Calculated properties

## YRuCo$_2$Ga$_4$ in R-3m, zinc incorporated on the gallium sublattice (Zn$_{Ga}$) (13-fold site), 1-in-16 replacement
DFT-PBEsol results
energy of substitution: 0.67 eV

## Pd$_2$AuIn in P4/mmm, cadmium incorporated on the gold sublattice (Cd$_{Au}$), 1-in-8 replacement
DFT-PBEsol results
electronic density of states near the Fermi level (within about 0.4 eV): 0.218 states/eV per atom

## MgRuNiGa in F-43m, (110) surface, t$_{film}$ = 6.3 Å
DFT-r2SCAN results
workfunction: 4.38 eV

## Sr$_2$Mn$_2$OSe$_2$F$_2$ in I4/mmm, bismuth incorporated on the selenium sublattice (Bi$_{Se}$), 1-in-8 replacement
SOGGA results
remark: doubtful: it includes the strain energy of another functional's geometry
energy of substitution: 2.49 eV

## Hf$_{12}$NiPd$_{11}$Ga$_{12}$ in P3
rev-vdW-DF2 results
electronic density of states near the Fermi level (within about 0.4 eV): 0.417 states/eV per atom

## MnCoB$_2$ in Pmc2$_1$, (010) surface, t$_{film}$ = 7.9 Å
DFT-HSE06 results
theoretical electronic band gap: 0.00 eV

## CaTlSCl in R3m, ultrathin sheet, 1-layer
r2SCAN+rVV10 results
theoretical lowest direct bandgap: 3.613 eV

## NbCo$_4$Al$_5$ in P4/mmm, (110) surface, t$_{film}$ = 6.0 Å
DFT-HSE06 results
workfunction: 4.53 eV

## Si3CGe2 in P3m1, Sb substituting for Ge (site 1 of 2), 1 in 8
GFN1-xTB (tight binding) results
electronic density of states near the Fermi level (within about 0.4 eV): 0.164 states/eV per atom

## Ti$_6$CuGa$_2$ in P-62m, magnesium incorporated on the titanium sublattice (Mg$_{Ti}$) (12-fold site), 1-in-18 replacement
DFT-HSE06 results
electronic density of states near the Fermi level (within about 0.4 eV): 0.690 states/eV per atom

## B$_4$PAs$_2$Sb in Cm
PET-MAD-S 1.6 (machine-learned potential) results
ΔH$_f$: -0.04 eV atom⁻¹

## HgGeSe in P3m1, gallium incorporated on the mercury sublattice (Ga$_{Hg}$), Ga doping level: 16.7%
DFT-PBEsol results
electronic density of states near the Fermi level (within about 0.4 eV): 0.288 states/eV per atom

## SiAs, neutral As-on-Si antisite (site 2 of 3) in a sheet, 36-atom cell
DFT-HSE06 results
theoretical maximum gap around the Fermi energy: 1.694 eV
theoretical occupied-unoccupied gap: 0.000 eV

## Ti4FeNi in P4/mmm
DFT-PBEsol results
ΔH$_f$: -0.29 eV atom⁻¹

## Co$_6$Cu in C2/m
MACE-MPA-0 (machine-learned potential) results
atomic volume: 11.1 A^3/atom

## PbVO$_3$Cl in Pnma, neutral oxygen vacancy (Vac$_{O}$) (2-fold site), 48 atoms per supercell, pure elements as reference
DFT-r2SCAN results
defect formation enthalpy ΔH$_f$: 2.82 eV